First-principles data

Q: What does r2SCAN give for ZrTaFe [Imma]?
A: The magnetic moment is 0.00 μB per atom.

Q: What does r2SCAN give for Ce2AlTaN5 [Cmc21]?
A: The magnetic moment is 0.00 μB per atom.

Q: What does r2SCAN give for Zr₁₀CoSb₅ [I422]?
A: The magnetic moment is 0.10 μB per atom.

Task: estimate the r2SCAN+U result for V(PO₄)F [P-1].
Answer: magnetic moment 0.14 μB per atom

Q: What does r2SCAN give for YIr₂Al₃ [P6/mmm]?
A: The magnetic moment is 0.09 μB per atom.

Q: What does r2SCAN give for Sr₃VO₆ [Cmc2₁]?
A: The magnetic moment is 0.00 μB per atom.

Task: estimate the r2SCAN result for LaFe₂Ge₂ [I4/mmm].
Answer: magnetic moment 1.09 μB per atom

Q: What does r2SCAN give for ScZrPdAu [Pmm2]?
A: The magnetic moment is 0.00 μB per atom.

Q: What does r2SCAN give for Ti₆Co₅Ir [Immm]?
A: The magnetic moment is 0.45 μB per atom.

Task: estimate the r2SCAN+U result for Na₂Co₂B₁₂O₂₁ [C2/c].
Answer: magnetic moment 0.00 μB per atom

Q: What does r2SCAN give for ordered Zr₀.₅Ti₀.₅Pd [P2₁/m]?
A: The magnetic moment is 0.00 μB per atom.

Q: What does r2SCAN give for Ti2Co4GaGe [R-3m]?
A: The magnetic moment is 0.38 μB per atom.